Calculated properties

Compound & System & Method & Remark & Result \\
\hline
(2×1)-reconstructed Si(100) carrying one H on every dimer atom & etch step (*Si)2(*SiH)SiH + H2(g) → (*Si)(*SiH)SiH2 + *SiH (H2 breaking the Si-Si back bond), cell area 1.18 nm² & transition-state theory on ωB97M-V//r²SCAN+rVV10 & r2SCAN+rVV10 missed its lab check on barriers & log10 of the rate of crossing the barrier in s⁻¹ (from the gas at 1 Torr, per free site, 25 °C) -43.2; log10 of the rate of crossing the barrier in s⁻¹ (from the gas at 1 Torr, per free site, 250 °C) -22.9; log10 of the rate of crossing the barrier in s⁻¹ (from the gas at 1 Torr, per free site, 600 °C) -12.1 \\
SiO2(101) surface in the α-cristobalite phase with a silanol number of 4.9 OH/nm² (single silanols) & etch step (*O)3Si(OCH3) + HF(g) → (*O)2SiF(OCH3) + *OH (HF breaking the Si-O back bond), in-plane cell area of 1.63 nm² & transition-state theory on r²SCAN+rVV10 & this method missed its lab check on barriers & log10 of the rate of crossing the barrier in s⁻¹ (from the gas at 1 Torr, per free site, 250 °C) -5.7; log10 of the rate of crossing the barrier in s⁻¹ (from the gas at 1 Torr, per free site, 600 °C) -2.5; log10 of the rate constant of crossing the barrier in s⁻¹ (from the adsorbed state, 25 °C) -13.7; log10 of the rate constant of crossing the barrier in s⁻¹ (from the adsorbed state, 250 °C) -2.4; log10 of the rate constant of crossing the barrier in s⁻¹ (from the adsorbed state, 600 °C) 3.6 \\